At the r2SCAN+rVV10 level, the etch step (*N)2(*NH)ZrF + HCl(g) → (*N)2ZrClF···*NH2 (HCl adding across the Zr-N back bond (to *NH); Zr in place of the reacting Si atom; the site also has a dative bond to *NH) on β-Si3N4(0001) with 6.0 NH2 and 6.0 NH per nm² (1.50 nm² cell) shows a r(Zr–Cl) (newly formed bond, product) of 2.57 Å and a r(N–H) (newly formed bond, product) of 1.02 Å.